## reaction Cu(hfac)(cod)* → Cu(hfac)* + cod* on Al-terminated θ-CuAl2(001) precovered with 3.8 CH3 per nm², 1.83 nm² cell, cod: 1,5-cyclooctadiene, hfac: hexafluoroacetylacetonate
r²SCAN+rVV10//rev-vdW-DF2 results
remark: the same calculation in rev-vdW-DF2 missed its lab check on clean surfaces' barriers; the saddle has no imaginary mode on a rigid slab; the surface itself rearranges; the search may have missed a lower arrangement of the layer; the clean surface's value is doubtful; further bonds break past the saddle
energy of the transition state less that on the clean surface, both relative to the gas: -0.23 eV